Computed values

Hf(MeCp)2Me(OMe) adsorbed on Mo(110), with half a layer of O in threefold hollows (2×1), coverage 0.55 per nm², intact by r2SCAN+rVV10 (remark: at best metastable, as a reacted form is lower in r2SCAN+rVV10) => deformation energy of the surface 0.15 eV, deformation energy of the adsorbate 1.36 eV, interaction energy of the deformed adsorbate and surface -3.18 eV, nonlocal dispersion term of the adsorption energy -0.91 eV